First-principles data

formula; space group; system; method; shortest Fe–P bond length, q = 0 [angstrom]; Fe off-site displacement, q = 0 [angstrom]; shortest Fe–P bond length, q = -1 [angstrom]; Fe off-site displacement, q = -1 [angstrom]
Al3InP4; P-43m; point defect Fe_In, ordered alloy; DD-RSH-CAM; 2.41; 0.00; 2.45; 0.00